DFT results

We ran GGA-PBEsol on CoPt₃Ni₃ (space group Cm) and found that its mean atomic volume is 12.7 Å³ per atom.